Computed values

(0001) LaF3, ligand transfer F* + SiHCl(CH3)2 → H* + SiFCl(CH3)2, which hands H to a top La atom (originally bonded to 9 F), cell area 1.33 nm²
functional: r2SCAN+rVV10
length of the new H-La bond in the product: 2.42 Å